According to r2SCAN, the (112̄0) rhombohedral Ti-W compound TiW₆ surface in R3̄ (11.8 Å thick) has a surface energy per unit area of 3.74 J m⁻².
According to r2SCAN, a neutral As vacancy (site 3 of 5) in Ga4AlAs5 in Cm (30-atom cell, from the pure elements) has a formation energy E_f of 3.92 eV.
According to PBEsol, HfTi2GeO8 in Immm has an E_f of -2.83 eV atom⁻¹.
In the lab, MnSn2 (I4/mcm) shows an ordered moment of 2.33 μB (tetragonal, for Mn, 4.2 K). According to optB88-vdW, tetragonal manganese distannide in I4/mcm has a density of states N(E) averaged over approximately E_F ± 0.4 eV of 0.658 states/eV per atom, a DOS spin polarization near E_F of -25.92 % and a maximum local spin moment of 2.335 Bohr magnetons.